Computed values

PBEsol (partly with r²SCAN force constants) + T-matrix and Boltzmann transport predicts that an In atom occupying a Ga lattice site in gallium phosphide (GaP) (charge state 0, 1×10²⁰ defects per cm³) (remark: the same calculation in r2SCAN missed its lab check) has a mean inverse phonon lifetime at 0.5 THz from the defect mass difference alone of 0.0048 ns⁻¹, a mean inverse phonon lifetime at 1 THz from the defect mass difference alone of 0.099 ns⁻¹, a mean inverse phonon lifetime at 1.5 THz from the defect mass difference alone of 0.84 ns⁻¹, a mean inverse phonon lifetime at 2 THz from the defect mass difference alone of 7.9 ns⁻¹ and a mean inverse phonon lifetime at 3 THz from the defect mass difference alone of 20 ns⁻¹.